DFT results

crystal	case	functional	remark	result
polar orthorhombic (Pca21) HfO2 with Mg on 6.25% of the cation sites and compensating vacancies on 3.12% of the O sites	(001) film at +2% biaxial strain, one quasi-random Hf30Mg2O62 cell	r2SCAN	not checked against measurements	mean static permittivity (at fixed strain) 23.5; static permittivity normal to the film (at fixed strain) 24.5; mean optical permittivity 4.55; static permittivity along the long axis a (at fixed strain) 20.1; static permittivity along b (at fixed strain) 25.8; static permittivity along the polar axis c (at fixed strain) 24.5
(001) MgO/BeO superlattice in the rock-salt structure	5 and 1 cation planes in turn, stress-free, space group P21, pseudocubic axes a ≤ b, single domain at 0 K and fixed strain	PBEsol	not checked against measurements; functionals give different space groups; r2SCAN+rVV10 misses the rise in permittivity seen in real (Be,Mg)O films	mean static permittivity 11.8; static permittivity normal to the layers 15.1; static permittivity along a 10.1; static permittivity along b 10.3; static permittivity along c 15.1
Bi-doped tetragonal (P42/nmc) ZrO2 with Bi on 12.5% of cation sites and compensating vacancies on 3.12% of O sites	stress-free, Zr28Bi4O62 SQS supercell, one configuration	PBEsol	the same calculation in r2SCAN+rVV10 missed its lab check; the tetragonal cell is distorted, and is tetragonal only on average	mean static permittivity (at fixed strain) 44.6; lowest principal static permittivity (at fixed strain) 26.3; middle principal static permittivity (at fixed strain) 44.2; highest principal static permittivity (at fixed strain) 63.4
P42/nmc tetragonal HfO2 containing 12.5% lanthanum and 12.5% niobium on the metal sites	stress-free, Hf24La4Nb4O64 SQS supercell, one configuration	HSE06	the same calculation in r2SCAN+rVV10 missed its lab check; the tetragonal cell is distorted, and is tetragonal only on average	mean static permittivity (at fixed strain) 28.3; lowest principal static permittivity (at fixed strain) 19.8; middle principal static permittivity (at fixed strain) 29.6; highest principal static permittivity (at fixed strain) 35.5
La-doped tetragonal (P42/nmc) Hf0.5Zr0.5O2 with La on 6.25% of cation sites and compensating vacancies on 1.56% of O sites	stress-free, Hf15Zr15La2O63 SQS supercell, one configuration	LDA	the same calculation in r2SCAN+rVV10 missed its lab check	mean static permittivity (at fixed strain) 61.1; lowest principal static permittivity (at fixed strain) 22.7; middle principal static permittivity (at fixed strain) 57.4; highest principal static permittivity (at fixed strain) 103.1
tetragonal (P42/nmc) ZrO2 with Co on 9.38% of the cation sites and compensating vacancies on 4.69% of the O sites	stress-free, one quasi-random Zr29Co3O61 cell	r2SCAN+rVV10	this method missed its lab check	mean static permittivity (at fixed strain) 32.8; lowest principal static permittivity (at fixed strain) 21.4; middle principal static permittivity (at fixed strain) 35.1; highest principal static permittivity (at fixed strain) 41.9
anatase TiO2 with 1 Sn for Ti in 8 formula units	stress-free, space group P-42m, the ideal anatase cell's axes a ≤ b, single domain at 0 K and fixed strain	LDA	the same calculation in r2SCAN+rVV10 missed its lab check	mean static permittivity 40.6; static permittivity along a 49.3; static permittivity along b 49.3; static permittivity along c 23.1
tetragonal (P42/nmc) HfO2 with Y on 6.25% of the cation sites and compensating vacancies on 1.56% of the O sites	clamped to the polar phase's (111) plane at -1% biaxial strain, in its own lowest orientation, one quasi-random Hf30Y2O63 cell	LDA	the same calculation in r2SCAN+rVV10 missed its lab check; the tetragonal cell is distorted, and is tetragonal only on average	mean static permittivity (at fixed strain) 31.1; static permittivity normal to the film (at fixed strain, with its fourfold axis at about 55° to the film's normal) 29.7; lowest principal static permittivity (at fixed strain) 21.3; middle principal static permittivity (at fixed strain) 31.8; highest principal static permittivity (at fixed strain) 40.3